crystal, symmetry, theory, result
Ca2RhPtN, P4/mmm, r2SCAN meta-GGA, total DOS at the Fermi energy calculated with SOC 0.43 per eV per atom; cohesive energy including spin-orbit coupling 4.60 eV per atom
BaCoRhO6, P1, r2SCAN+U, bulk modulus K 102 GPa
CdZnS2, P-4m2, r2SCAN meta-GGA, energy separation between the two highest valence bands 0.00 eV
CsZnBr3, C2/m, r2SCAN+rVV10 shifted to the HSE06 gap, n(589 nm) at 42° from the a axis 1.78; refractive index along the b axis at 589 nm 1.82; index of refraction at 589 nm for light polarized 42° from the c-axis 1.82